Calculated properties

[Boltzmann equation in r2SCAN] K2Zn3SiAs4 (C222, No. 21): share of the lattice thermal conductivity that is tunnelling between modes at 300 K by the Boltzmann equation in r2SCAN = 14.89 %, ratio of the best direction's lattice thermal conductivity to the worst's at 300 K by the Boltzmann equation in r2SCAN = 2.96, lattice thermal conductivity in its worst direction at 300 K by the Boltzmann equation in r2SCAN = 0.61 W/(m K), mean width of the phonons, as a share of their frequency, at 300 K by the Boltzmann equation in r2SCAN = 3.81 %, mean lattice thermal conductivity at 300 K by the Boltzmann equation in r2SCAN = 1.37 W/(m K), mean lattice thermal conductivity in r2SCAN at 300 K in grains of 50 nm = 1.1 W/(m K)